r2SCAN gives Al2Te3Se2 [Cm, no. 8] a mass per unit volume of 4.642 g cm⁻³, a mean distance to the closest neighbouring atom of 2.545 Å, a lattice parameter a of 11.09 Å, a lattice constant b of 6.780 Å, a c-axis lattice parameter of 7.874 Å and a conventional-cell β of 134.1 degrees. PBEsol predicts that Na2SrPbBr6 [R3, no. 146] has a formation energy from the elements of -1.65 eV per atom. MACE-MPA-0 (machine-learned potential) gives Sn2Cd2SSe3 [R3m] a formation energy from the elements of -0.45 eV per atom. vdW-DF3-opt1 gives L12 zirconium trialuminide (6 GPa) a lowest q = 0 optical phonon frequency ν_opt (minus sign if imaginary) of 225.2 cm⁻¹. PBEsol gives Sc3Al2AgSe8 [R3m, no. 160] a lowest q = 0 optical phonon frequency ν_opt (minus sign if imaginary) of 53.09 cm⁻¹. PBEsol predicts that Co5PtNi2 [I4/mmm] has a formation energy from the elements of -0.01 eV per atom. PBEsol predicts that BaHfP2O8 [C2/m] (+0.75% uniaxial strain along [001]) (remark: without LO-TO splitting) has a highest optical phonon frequency at Γ of 1171 cm⁻¹. r2SCAN gives Cu2Al2SSe3 [C2] a volume of 20.7 Å3/atom. PBEsol gives AgAuAlAsS4 [P1, no. 1] a harmonic mean of the directional hole effective masses of 1.373 m_e, a shear modulus (VRH average) of 16.79 GPa, a Hill Young's modulus EH of 44.29 GPa, a highest zone-center phonon frequency of the computed cell of 480.1 cm⁻¹, a Poisson's ratio (Voigt–Reuss–Hill average) of 0.319 and a speed of sound (longitudinal, polycrystalline) of 3.452 km/s. HSE06+D3 predicts that magnesium telluride [R-3m, no. 166] (uniaxial strain ε = -2% along [11-20]) has a lowest q = 0 optical phonon frequency ν_opt (minus sign if imaginary) of 61.25 cm⁻¹. HISS predicts that Ti2Ru [P4/mmm, no. 123] has a mean density of states in a window of roughly ±0.2 eV centred on EF of 0.553 states/eV per atom. SevenNet-l3i5+D3(BJ) (machine-learned potential) predicts that Cd6MgSe3Te4 [R3m, no. 160] has a bulk elastic modulus of 41 GPa. HSE03 predicts that Sr3InO [Pm-3m, no. 221] ((001)-plane biaxial strain: +2%, cell clamped out of plane) has a lowest q = 0 optical phonon frequency ν_opt (minus sign if imaginary) of 72.65 cm⁻¹. PBEsol gives CaAg3Ga [I4mm, no. 107] a mean density of states in a window of roughly ±0.2 eV centred on EF of 0.427 states/eV per atom. PBEsol+DMFT predicts that CoTe5 [P2/m, no. 10] has a long-time d-shell moment in the paramagnet (maximum over sites) of 0.344 Bohr magnetons, a maximum equal-time d-shell moment of 1.358 Bohr magnetons and a quasiparticle mass enhancement of 1.283. r²SCAN50 predicts that CdSiN2 [I-42d, no. 122] has a calculated Eg of 5.95 eV. r2SCAN gives Lu2O2Te [P-3m1, no. 164] (at the lattice parameters of Lu2O2Se) (remark: doubtful) a static dielectric constant κ of 12.3. Stillinger-Weber (force field) predicts that Hg3Zn2S5 [R3m, no. 160] (remark: without LO-TO splitting) has a highest optical phonon frequency at Γ of 447 cm⁻¹. HSE06 gives defect chalcopyrite CdAl2Te4 [I-4] a calculated minimum direct band gap of 2.527 eV. HSE06 gives SrFeIrSe6 [P312, no. 149] (remark: doubtful) an elastic stiffness constant C44 of 15.02 GPa, a Poisson's ratio (Voigt–Reuss–Hill average) of 0.340, a speed of sound (longitudinal, polycrystalline) of 3.865 km/s, a vt (polycrystal) of 1.904 km/s and a Debye temperature ΘD from the average sound velocity of 220.8 K. LDA gives GaAl3P3Sb [Cm, no. 8] (uniaxial strain ε = -1% along [010]) a calculated minimum direct band gap of 0.146 eV. HSE06 predicts that LaAlBr6 [Fm-3m, no. 225] has a calculated Eg of 3.48 eV. HSE06 gives BSi2Sb [I-42d, no. 122] (remark: doubtful) a calculated Eg of 0.24 eV. PBEsol predicts that Pb3SnSTe3 [R3m, no. 160] (remark: without LO-TO splitting) has a highest optical phonon frequency at Γ of 181 cm⁻¹. r2SCAN gives LaCoSi [P4/nmm, no. 129] a mean density of states in a window of roughly ±0.2 eV centred on EF of 0.530 states/eV per atom, a spin polarization near EF of 11.75 % and a largest local spin magnetic moment μ_spin of 0.627 Bohr magnetons. PBEsol predicts that barium gallate [Fd-3m, no. 227] has a volume of 13.4 Å3/atom. HSE06 predicts that 2H-molybdenum(IV) telluride [P63/mmc, no. 194] has a calculated Eg of 1.20 eV. In the lab, it shows a band gap of 1.0 eV (indirect, bulk). LDA gives Ca3AgGa2 [P4/mmm] a formation energy from the elements of -0.47 eV per atom. GAM gives In2Al2NSb3 [P-4m2, no. 115] a volume of 28.4 Å3/atom. PET-OMat-S+D3(BJ) (machine-learned potential) predicts that Hg4ZnSe2Te3 [R3m, no. 160] (under biaxial strain of -3% in the (11-20) plane) has an elastic strain energy of 11.62 meV per atom and an average in-plane normal stress (+ tensile, − compressive) of -1.862 GPa. EAM (force field) predicts that Ti5Mo3 [Im-3m] has a bulk elastic modulus of 154 GPa. HSE06 predicts that IrPtNi2Si2 [P4mm, no. 99] (remark: without LO-TO splitting) has a highest optical phonon frequency at Γ of 457 cm⁻¹.